First-principles data

Formula; Case; Theory; Remark; Solution energy (taking up rock-salt BaO and giving off monoclinic HfO2) [eV per Ba]; Magnitude of the doping-induced change in the vacuum-level step [eV]
vacuum-separated HfO2 (-111) slab containing 6 cation layers and constructed from the monoclinic structure (space group P21/c); 1 substitutional Ba (Hf site, central layers) and 1 V_O per 44 Å² supercell, clean slab; PBEsol on r2SCAN+rVV10 geometries; not checked against measurements; 1.946; 0.32